Relaxed structures from a DFT study of an In vacancy near the interface of Al2O3 on In-terminated InP(001)

They can include metastable forms and reference structures, such as a clean host or a free molecule. Learned potentials proposed many of the starting structures, and made any amorphous part.

A periodic cell (Al58H2In55O98P48, charge -3), relaxed in r2SCAN:
261
Lattice="11.8136 0 0 0 11.8136 0 0.3338 0.4991 31.6408" pbc="T T T"
In 0.493 0.146 0.071
In 8.954 3.045 0.115
In 11.482 6.276 0.149
O 7.84 10.828 0.108
In 2.734 3.292 0.225
In 6.026 0.034 0.431
In 8.884 9.211 0.889
In 2.908 9.076 0.981
P 4.497 4.744 1.539
P 7.392 1.768 1.688
P 10.256 4.627 1.683
P 1.522 1.7 1.83
P 1.334 7.392 1.826
P 7.283 7.469 1.77
P 10.617 10.756 1.838
P 4.521 10.617 2.043
In 5.869 3.256 3.145
In 8.938 0.278 3.199
In 11.78 3.173 3.195
In 3.032 6.047 3.221
In 8.815 6.062 3.257
In 11.825 9.083 3.31
In 2.939 0.296 3.407
In 5.94 8.96 3.385
P 4.519 1.746 4.738
P 1.52 4.583 4.68
P 7.355 4.604 4.744
P 10.335 7.545 4.707
P 7.481 10.535 4.677
P 10.338 1.734 4.752
P 4.391 7.54 4.791
P 1.519 10.511 4.799
In 5.972 0.179 6.189
In 11.807 0.199 6.224
In 2.974 3.141 6.236
In 11.853 6.075 6.18
In 8.893 9.04 6.22
In 8.847 3.152 6.258
In 5.908 6.072 6.264
In 2.959 9.036 6.306
P 1.504 1.649 7.687
P 7.408 1.635 7.713
P 4.441 4.589 7.724
P 10.375 4.618 7.678
P 1.48 7.518 7.714
P 7.403 7.572 7.685
P 4.482 10.532 7.68
P 10.358 10.507 7.694
In 2.982 0.167 9.196
In 8.885 0.153 9.218
In 5.917 3.101 9.221
In 11.836 3.123 9.194
In 2.952 6.032 9.233
In 8.898 6.093 9.182
In 5.913 9.027 9.2
In 11.811 9.005 9.2
P 7.426 4.601 10.623
P 4.445 7.519 10.643
P 1.488 10.487 10.621
P 4.445 1.626 10.683
P 10.384 1.629 10.655
P 1.495 4.545 10.708
P 10.367 7.523 10.685
P 7.392 10.488 10.658
In 8.915 3.144 12.136
In 2.921 8.971 12.121
In 2.946 3.035 12.249
In 5.941 6.046 12.16
In 11.849 6.037 12.224
In 8.833 8.979 12.164
In 5.937 11.969 12.194
In 11.853 11.95 12.178
P 4.445 10.402 13.528
P 7.442 1.682 13.576
P 4.451 4.575 13.603
P 7.412 7.486 13.647
P 10.28 10.509 13.572
P 1.522 1.502 13.728
P 10.393 4.529 13.673
P 1.49 7.544 13.662
In 8.919 0.255 15.136
In 5.93 3.101 15.101
In 11.599 8.913 15.068
In 5.847 8.952 15.117
In 11.837 3.022 15.235
In 8.917 6.014 15.191
In 3.082 6.114 15.177
In 2.977 11.666 15.191
P 7.218 10.701 16.426
P 4.618 1.356 16.458
P 1.573 4.581 16.527
P 10.502 1.44 16.737
P 7.412 4.489 16.66
P 10.435 7.377 16.723
P 4.339 7.692 16.698
P 1.257 10.29 16.668
In 8.772 9.059 17.482
In 3.053 2.892 17.614
O 1.669 9.061 17.602
In 6.203 6.454 17.826
In 8.9 2.869 18.105
In 6.03 0.294 18.434
In 1.029 6.312 18.522
In 0.756 11.985 18.487
O 7.238 8.082 18.569
O 1.543 2.029 18.84
O 4.414 3.321 19.142
O 7.738 1.36 19.16
H 9.586 3.909 19.304
O 8.566 10.203 19.348
Al 1.362 9.099 19.429
O 2.276 10.658 19.519
O 3.322 5.961 19.655
O 4.333 0.719 19.778
Al 7.043 9.289 19.848
O 11.415 9.277 19.846
O 5.518 10.231 19.786
O 6.038 5.847 19.917
O 0.722 4.604 19.996
Al 4.587 4.831 19.957
Al 10.083 10.592 20.237
O 11.458 11.75 20.213
Al 1.102 2.938 20.265
Al 3.855 10.911 20.292
Al 4.345 2.253 20.732
O 2.365 8.446 20.866
Al 7.911 1.434 20.955
O 11.395 2.455 21.039
O 11.868 7.019 20.982
O 6.211 2.201 21.145
Al 3.041 6.854 21.09
O 2.581 2.93 21.258
O 9.462 0.531 21.403
O 7.138 8.268 21.357
Al 0.457 5.479 21.465
Al 6.174 6.742 21.466
Al 11.014 8.406 21.508
O 4.737 4.056 21.566
O 9.611 9.601 21.614
O 8.476 3.101 21.71
Al 11.306 0.788 21.817
O 3.245 10.676 22.047
Al 10.213 3.261 22.114
Al 6.662 3.713 22.102
O 4.513 6.949 22.087
O 2.167 5.687 22.19
O 7.233 11.985 22.172
O 4.213 1.236 22.382
O 10.878 4.878 22.42
O 6.89 5.487 22.524
Al 2.169 9.294 22.465
O 1.191 0.894 22.589
Al 3.069 4.084 22.572
Al 8.446 8.624 22.643
O 0.376 9.235 22.619
O 9.831 7.465 22.67
Al 5.891 1.127 22.801
Al 8.889 11.584 23.017
Al 2.82 12.137 23.04
O 10.775 11.552 23.316
O 10.919 2.356 23.48
O 6.434 2.745 23.58
Al 10.216 6.054 23.601
O 2.816 8.135 23.695
O 1.57 3.754 23.751
O 8.486 10.032 23.841
Al 0.977 2.076 23.943
O 4.125 4.759 23.861
Al 3.761 6.578 23.868
O 7.553 7.759 24.017
Al 11.794 10.321 23.975
O 8.733 1.168 24.194
Al 7.203 6.059 24.206
O 1.793 10.43 24.273
O 8.899 5.251 24.449
O 6.057 0.507 24.612
O 2.744 1.276 24.572
O 11.677 6.393 24.582
Al 7.235 1.812 24.81
Al 1.14 5.133 24.839
O 5.236 6.866 24.823
Al 10.236 1.664 25.078
Al 2.372 9.007 25.175
Al 8.137 9.003 25.261
O 12.026 1.495 25.432
Al 5.001 4.627 25.37
O 6.742 4.834 25.415
O 2.574 5.979 25.366
O 10.982 9.609 25.388
O 6.322 9.62 25.584
O 9.41 7.652 25.753
Al 11.332 7.805 25.832
Al 8.462 4.18 25.887
O 10.139 3.347 25.996
Al 5.376 8.195 25.991
Al 3.669 1.442 26.057
O 4.582 3.02 26.132
Al 6.041 11.294 26.054
O 7.739 2.561 26.272
O 1.225 8.349 26.337
O 3.701 8.78 26.308
O 1 4.321 26.441
O 9.698 0.51 26.506
Al 10.244 10.556 26.847
O 4.537 11.859 26.773
O 8.56 9.775 26.88
Al 0.742 1.012 26.989
O 4.469 5.375 27.005
Al 2.589 5.129 27.109
Al 11.381 3.613 27.223
O 11.071 6.583 27.179
Al 9.308 6.688 27.213
O 6.525 7.507 27.222
O 12.041 11.214 27.228
O 2.376 1.481 27.322
O 8.62 5.096 27.435
O 6.908 12.124 27.418
Al 8.389 1.339 27.587
Al 2.576 8.127 27.689
Al 4.788 3.689 27.876
O 11.533 2.028 28.057
O 1.909 6.467 28.086
Al 5.523 6.374 28.237
Al 7.647 8.902 28.228
O 3.047 3.842 28.367
O 10.799 9.453 28.405
Al 12.07 6.169 28.528
O 4.13 7.602 28.514
Al 5.359 12.215 28.528
O 4.868 2.124 28.628
O 6.135 4.673 28.63
O 8.82 7.509 28.642
O 6.094 9.729 28.648
Al 0.397 10.392 28.747
O 8.544 2.723 28.773
O 11.646 4.467 28.808
O 1.993 9.565 28.824
Al 3.051 1.97 28.943
Al 7.861 4.304 28.89
O 9.182 12.172 29.056
Al 10.65 1.241 29.406
O 3.669 11.992 29.358
Al 5.154 8.591 29.554
Al 9.999 8.425 29.659
O 8.478 9.579 29.748
O 11.474 7.143 29.791
O 6.083 7.118 29.92
O 11.784 11.731 29.887
Al 3.005 10.535 29.958
Al 8.008 11.236 29.983
O 6.418 12.073 30.018
O 1.728 2.192 30.151
Al 0.542 3.519 30.156
O 8.1 4.868 30.606
O 10.898 2.499 30.718
O 4.154 9.403 30.703
H 4.268 2.973 30.888
O 1.256 4.754 31.197
O 10.329 8.419 31.423
O 2.085 10.84 31.42
In 6.759 6.225 31.634

A periodic cell (Al58H2In55O98P48, charge -3), relaxed in r2SCAN:
261
Lattice="11.8136 0 0 0 11.8136 0 0.3338 0.4991 31.6408" pbc="T T T"
In 0.438 0.154 0.005
O 7.949 10.867 0.053
In 9.021 3.153 0.197
In 11.458 6.324 0.209
In 6.13 0.053 0.418
In 2.743 3.471 0.381
In 2.93 9.109 1.002
In 8.902 9.24 1
P 7.397 1.852 1.707
P 4.392 4.991 1.659
P 1.476 1.744 1.805
P 10.274 4.715 1.792
P 7.179 7.64 1.839
P 1.304 7.485 1.892
P 10.618 10.846 1.885
P 4.537 10.704 2.021
In 5.815 3.423 3.079
In 8.928 0.376 3.237
In 11.824 3.253 3.241
In 8.743 6.223 3.24
In 2.956 0.404 3.368
In 2.938 6.109 3.352
In 11.834 9.195 3.357
In 6 9.14 3.464
P 4.524 1.863 4.744
P 10.353 1.83 4.796
P 1.455 4.674 4.836
P 7.352 4.701 4.752
P 4.393 7.687 4.835
P 10.326 7.652 4.755
P 1.559 10.631 4.834
P 7.481 10.718 4.815
In 11.847 0.317 6.237
In 5.967 0.361 6.248
In 5.933 6.211 6.242
In 8.909 9.165 6.247
In 3.008 3.246 6.26
In 8.867 3.285 6.256
In 11.825 6.213 6.252
In 3.006 9.175 6.346
P 1.544 1.758 7.746
P 4.483 4.723 7.743
P 7.446 7.673 7.74
P 10.401 10.621 7.732
P 7.444 1.786 7.777
P 10.387 4.723 7.754
P 1.516 7.655 7.769
P 4.517 10.675 7.77
In 8.935 0.278 9.213
In 5.968 3.274 9.226
In 11.897 3.252 9.218
In 3.022 6.181 9.232
In 8.963 6.227 9.229
In 5.972 9.146 9.224
In 11.856 9.143 9.222
In 3.022 0.311 9.255
P 10.454 1.73 10.691
P 4.491 1.823 10.726
P 1.56 4.708 10.739
P 7.511 4.711 10.671
P 4.523 7.631 10.704
P 1.525 10.612 10.686
P 7.486 10.593 10.7
P 10.471 7.638 10.759
In 6.016 0.319 12.117
In 9.003 3.243 12.136
In 2.944 9.064 12.131
In 11.899 0.256 12.215
In 6.074 6.168 12.17
In 8.953 9.104 12.199
In 3.043 3.287 12.273
In 0.189 6.205 12.301
P 4.481 10.593 13.426
P 7.542 1.752 13.58
P 1.562 1.733 13.719
P 10.466 4.67 13.678
P 4.603 4.757 13.693
P 7.542 7.608 13.695
P 10.433 10.558 13.691
P 1.722 7.603 13.835
In 5.703 8.961 14.957
In 3.063 11.919 15.015
In 6.082 3.21 15.072
In 8.882 12.022 15.107
In 11.87 3.2 15.225
In 9.007 6.089 15.224
In 11.797 8.94 15.161
In 3.909 6.678 15.348
P 2.019 4.676 16.224
P 4.766 1.4 16.394
P 7.168 10.617 16.393
P 1.46 10.563 16.6
P 10.401 1.622 16.674
P 7.468 4.607 16.674
P 10.547 7.42 16.803
In 8.702 8.957 17.446
In 3.113 2.786 17.542
In 5.828 6.439 17.756
P 2.763 9.235 17.864
In 8.822 3.004 18.142
In 0.277 0.409 18.194
In 1.552 5.79 18.322
O 1.616 8.074 18.351
In 6.085 12.067 18.372
O 7.047 8.038 18.456
O 1.5 2.027 18.733
O 7.764 1.353 19.114
O 4.33 3.304 19.148
O 2.777 10.141 19.172
O 8.53 10.103 19.328
H 9.604 3.93 19.377
O 4.302 0.662 19.714
O 3.231 5.978 19.704
Al 7.036 9.182 19.813
O 5.604 10.211 19.835
O 0.729 4.612 19.891
O 5.96 5.825 19.94
Al 0.858 8.433 19.909
Al 4.547 4.801 19.966
O 11.15 9.24 19.977
O 11.49 11.69 20.118
Al 1.101 2.894 20.2
Al 9.958 10.648 20.282
Al 4.003 10.838 20.293
Al 4.333 2.204 20.696
O 11.84 7.079 20.779
Al 7.904 1.399 20.911
O 11.377 2.446 20.934
O 2.254 8.35 21.028
O 6.2 2.179 21.082
O 2.538 2.89 21.23
Al 3.051 6.824 21.23
O 9.469 0.451 21.291
O 7.113 8.183 21.334
Al 0.418 5.501 21.37
Al 6.156 6.665 21.486
O 4.672 4.006 21.563
Al 10.792 8.415 21.604
O 8.476 3.041 21.676
O 9.439 9.665 21.707
Al 11.31 0.775 21.77
O 3.14 10.635 21.924
Al 10.212 3.244 22.058
Al 6.657 3.645 22.097
O 2.071 5.629 22.143
O 4.515 6.892 22.148
O 7.236 11.919 22.078
O 4.229 1.144 22.293
O 10.853 4.901 22.306
O 1.188 0.858 22.51
O 6.859 5.405 22.524
Al 3.025 4.034 22.583
O 9.742 7.396 22.614
O 0.277 9.118 22.637
Al 2.104 9.272 22.576
Al 8.316 8.584 22.689
Al 5.899 1.034 22.764
Al 2.812 12.117 22.947
Al 8.881 11.444 22.955
O 10.772 11.471 23.227
O 10.934 2.266 23.36
O 6.424 2.636 23.538
Al 10.176 6.008 23.605
O 1.549 3.697 23.737
O 2.803 8.066 23.726
Al 0.988 2.002 23.917
O 4.094 4.705 23.876
O 8.411 9.966 23.897
Al 3.755 6.524 24.015
O 7.518 7.67 24.012
Al 11.731 10.253 23.995
O 8.738 1.088 24.072
Al 7.144 5.981 24.223
O 1.756 10.321 24.199
O 8.865 5.145 24.35
O 2.746 1.217 24.49
O 11.662 6.322 24.539
O 6.069 12.191 24.523
Al 7.244 1.684 24.759
Al 1.126 5.067 24.862
O 5.249 6.811 24.883
Al 10.237 1.553 24.999
Al 2.347 8.945 25.212
O 12.021 1.323 25.341
Al 8.089 8.901 25.309
Al 5 4.475 25.38
O 6.737 4.699 25.366
O 2.558 5.931 25.382
O 10.946 9.52 25.381
O 6.283 9.507 25.583
O 9.406 7.525 25.706
Al 8.495 4.057 25.785
O 10.188 3.253 25.855
Al 11.32 7.729 25.851
Al 3.63 1.345 26.033
Al 5.992 11.188 25.997
O 4.594 2.882 26.1
Al 5.343 8.115 26.115
O 7.776 2.441 26.199
O 1.197 8.272 26.331
O 3.666 8.74 26.321
O 1.003 4.232 26.423
O 9.681 12.178 26.364
O 4.486 11.746 26.684
O 8.54 9.649 26.896
Al 10.215 10.455 26.895
Al 0.691 0.924 26.965
O 4.499 5.245 27.002
Al 11.348 3.553 27.198
Al 2.593 5.039 27.159
O 11.086 6.51 27.18
Al 9.316 6.591 27.208
O 6.594 7.375 27.192
O 12.015 11.117 27.212
O 2.336 1.397 27.269
O 8.714 4.955 27.306
O 6.864 12.029 27.325
Al 8.411 1.128 27.47
Al 2.552 8.053 27.725
Al 4.828 3.561 27.876
O 11.477 1.954 27.963
O 1.887 6.389 28.099
Al 5.625 6.226 28.249
O 3.074 3.731 28.331
Al 7.613 8.768 28.257
O 4.157 7.491 28.423
O 10.765 9.387 28.421
O 6.283 4.476 28.518
Al 5.346 12.076 28.518
O 4.855 1.99 28.606
O 8.835 2.5 28.591
Al 12.045 6.101 28.582
O 8.835 7.412 28.627
O 6.027 9.597 28.585
Al 8.053 4.076 28.75
O 11.668 4.383 28.778
O 1.933 9.485 28.824
Al 0.336 10.374 28.792
Al 3.025 1.873 28.919
O 9.175 11.953 28.902
Al 10.464 1.318 29.334
O 3.649 11.869 29.29
Al 5.137 8.445 29.561
Al 9.965 8.358 29.694
O 11.429 7.089 29.823
O 8.401 9.45 29.761
O 11.677 11.753 29.845
O 6.106 6.988 29.858
Al 2.975 10.438 29.95
Al 8.032 11.131 29.97
O 6.439 11.966 29.98
O 1.703 2.121 30.096
Al 0.547 3.472 30.18
O 8.566 4.705 30.27
O 10.887 2.473 30.714
O 4.104 9.281 30.679
H 4.182 3.171 30.908
O 1.224 4.755 31.181
O 10.337 8.474 31.444
O 2.059 10.826 31.388
In 7.07 6.009 31.562

A periodic cell (Al58H2In55O98P48, charge -3), relaxed in r2SCAN:
261
Lattice="11.8136 0 0 0 11.8136 0 0.3338 0.4991 31.6408" pbc="T T T"
In 0.505 0.143 0.074
In 8.977 3.058 0.129
O 7.878 10.843 0.1
In 2.753 3.312 0.226
In 11.496 6.297 0.153
In 6.059 0.044 0.426
In 8.916 9.23 0.902
In 2.932 9.09 0.997
P 4.515 4.761 1.542
P 7.41 1.783 1.692
P 10.279 4.647 1.685
P 1.54 1.719 1.823
P 1.352 7.408 1.831
P 7.306 7.489 1.763
P 10.639 10.779 1.852
P 4.547 10.64 2.039
In 8.962 0.307 3.212
In 11.812 3.199 3.199
In 5.891 3.279 3.15
In 3.057 6.072 3.229
In 8.841 6.092 3.259
In 0.04 9.108 3.321
In 2.968 0.33 3.402
In 5.972 8.99 3.384
P 4.542 1.777 4.744
P 1.544 4.614 4.688
P 7.378 4.638 4.739
P 10.358 7.575 4.713
P 7.504 10.567 4.685
P 10.364 1.77 4.753
P 4.417 7.578 4.787
P 1.546 10.554 4.794
In 5.999 0.218 6.2
In 11.836 0.24 6.229
In 3.001 3.177 6.246
In 0.07 6.115 6.191
In 8.925 9.081 6.23
In 8.878 3.198 6.257
In 5.941 6.117 6.26
In 2.995 9.091 6.3
P 1.527 1.69 7.695
P 7.441 1.683 7.71
P 4.468 4.642 7.716
P 10.401 4.658 7.682
P 1.503 7.592 7.703
P 7.433 7.614 7.688
P 4.508 10.578 7.692
P 10.388 10.554 7.698
In 3.002 0.211 9.213
In 8.921 0.211 9.224
In 5.952 3.157 9.21
In 11.857 3.162 9.208
In 2.99 6.12 9.203
In 8.94 6.149 9.189
In 5.956 9.081 9.209
In 11.843 9.067 9.222
P 7.465 4.65 10.617
P 4.485 7.574 10.645
P 4.466 1.699 10.665
P 10.423 1.66 10.68
P 1.496 4.672 10.654
P 10.383 7.596 10.697
P 7.435 10.545 10.659
P 1.506 10.551 10.659
In 8.944 3.186 12.135
In 2.951 9.02 12.132
In 5.968 0.224 12.162
In 2.954 3.182 12.152
In 6.008 6.117 12.153
In 11.863 6.119 12.237
In 8.909 9.097 12.213
In 11.854 11.977 12.274
P 4.49 10.465 13.503
P 1.554 1.705 13.637
P 7.489 1.702 13.57
P 4.519 4.617 13.56
P 7.453 7.571 13.648
P 10.402 4.601 13.669
P 1.554 7.569 13.687
P 10.413 10.444 13.711
In 3.005 11.831 15.043
In 8.999 0.279 15.129
In 5.982 3.144 15.066
In 3.21 6.184 15.117
In 5.873 9.021 15.122
In 11.76 3.02 15.231
In 8.943 6.095 15.189
In 11.928 8.884 15.421
P 0.866 11.163 16.138
P 4.7 1.36 16.404
P 1.717 4.535 16.427
P 7.3 10.702 16.439
P 7.363 4.609 16.632
P 4.296 7.819 16.697
P 10.402 1.566 16.797
P 10.478 7.325 16.812
In 8.838 9.053 17.527
In 3.084 2.772 17.595
In 6.146 6.539 17.794
In 8.798 2.987 18.098
O 1.443 7.915 18.21
In 1.262 5.958 18.424
In 6.053 12.069 18.406
In 0.938 11.808 18.531
O 7.269 8.081 18.581
O 1.566 1.962 18.833
O 7.713 1.372 19.148
O 4.389 3.299 19.14
H 9.385 4.006 19.375
O 8.572 10.212 19.379
O 2.333 10.422 19.405
Al 1.29 8.937 19.571
O 3.204 5.914 19.666
O 4.282 0.668 19.751
O 5.528 10.2 19.794
O 0.692 4.567 19.933
Al 4.539 4.815 19.945
O 5.937 5.89 19.889
Al 7.063 9.28 19.859
O 11.362 9.301 19.907
Al 1.093 2.882 20.236
O 11.537 11.741 20.224
Al 10.082 10.636 20.282
Al 3.855 10.831 20.255
Al 4.332 2.217 20.711
O 11.875 7.02 20.826
Al 7.912 1.414 20.93
O 11.386 2.457 21.029
O 2.336 8.398 20.986
O 6.196 2.18 21.134
Al 3.011 6.821 21.137
O 2.559 2.915 21.244
O 9.481 0.485 21.357
Al 0.417 5.485 21.4
O 7.123 8.246 21.366
Al 6.149 6.725 21.457
Al 10.98 8.376 21.487
O 4.711 4.044 21.553
O 9.584 9.607 21.65
O 8.469 3.062 21.719
Al 11.326 0.782 21.807
O 3.195 10.667 22.014
Al 10.205 3.249 22.11
Al 6.649 3.685 22.096
O 4.489 6.897 22.1
O 7.246 11.966 22.149
O 2.103 5.641 22.172
O 4.216 1.222 22.362
O 10.87 4.879 22.381
O 6.875 5.462 22.505
Al 2.147 9.281 22.538
O 1.195 0.897 22.58
Al 3.046 4.059 22.57
O 9.823 7.421 22.625
Al 8.435 8.6 22.647
O 0.341 9.151 22.646
Al 5.896 1.1 22.781
Al 8.9 11.535 22.993
Al 2.823 12.139 23.004
O 10.786 11.529 23.297
O 10.919 2.344 23.472
O 6.426 2.715 23.572
Al 10.203 6.03 23.595
O 2.828 8.105 23.734
O 1.574 3.723 23.765
Al 0.975 2.053 23.948
O 4.112 4.736 23.864
Al 3.767 6.555 23.908
O 8.478 10.007 23.857
O 7.564 7.726 24.014
Al 11.761 10.27 23.971
O 8.742 1.133 24.165
Al 7.184 6.032 24.196
O 1.767 10.365 24.258
O 8.888 5.216 24.428
O 6.064 0.47 24.591
O 2.746 1.231 24.561
O 11.664 6.365 24.578
Al 7.245 1.773 24.787
Al 1.133 5.109 24.839
O 5.252 6.854 24.825
Al 10.231 1.637 25.069
Al 2.36 8.972 25.206
Al 8.13 8.973 25.268
O 12.02 1.462 25.425
Al 4.999 4.563 25.365
O 6.735 4.798 25.401
O 2.565 5.959 25.37
O 10.966 9.577 25.396
O 6.316 9.589 25.582
O 9.402 7.617 25.755
Al 11.321 7.774 25.842
Al 8.458 4.152 25.878
O 10.139 3.324 25.988
Al 5.369 8.172 26.007
Al 6.043 11.267 26.043
Al 3.664 1.399 26.053
O 4.581 2.973 26.129
O 7.744 2.527 26.248
O 3.691 8.749 26.334
O 0.995 4.296 26.439
O 1.209 8.318 26.359
O 9.692 0.481 26.49
O 4.536 11.821 26.762
O 8.551 9.744 26.884
Al 10.234 10.531 26.854
Al 0.733 0.984 26.987
O 4.467 5.336 26.994
Al 2.584 5.099 27.111
Al 11.375 3.589 27.222
O 11.061 6.549 27.183
Al 9.297 6.661 27.221
O 6.519 7.477 27.229
O 12.037 11.184 27.228
O 2.37 1.446 27.313
O 8.606 5.069 27.427
O 6.907 12.097 27.408
Al 8.387 1.313 27.576
Al 2.566 8.093 27.713
Al 4.784 3.654 27.877
O 11.525 2.001 28.048
O 1.9 6.432 28.093
Al 5.519 6.341 28.242
Al 7.631 8.879 28.234
O 3.043 3.807 28.358
O 10.788 9.435 28.406
Al 12.059 6.14 28.536
O 4.121 7.559 28.529
Al 5.361 12.174 28.525
O 4.865 2.086 28.624
O 6.127 4.642 28.632
O 8.812 7.488 28.647
O 6.068 9.703 28.632
O 8.532 2.697 28.757
O 11.643 4.438 28.808
O 1.982 9.533 28.839
Al 0.389 10.371 28.754
Al 3.047 1.934 28.937
Al 7.857 4.277 28.891
O 9.192 12.149 29.04
O 3.667 11.957 29.346
Al 10.653 1.224 29.41
Al 5.147 8.563 29.557
Al 9.989 8.412 29.661
O 8.46 9.56 29.747
O 11.453 7.117 29.793
O 6.091 7.1 29.917
O 11.786 11.712 29.891
Al 3.001 10.509 29.964
Al 8.023 11.224 29.983
O 6.425 12.045 30.014
O 1.726 2.165 30.143
Al 0.553 3.503 30.159
O 8.109 4.854 30.599
O 10.901 2.488 30.717
O 4.15 9.377 30.707
H 4.271 3.001 30.866
O 1.27 4.748 31.182
O 10.356 8.449 31.415
O 2.096 10.837 31.428
In 6.78 6.225 31.637
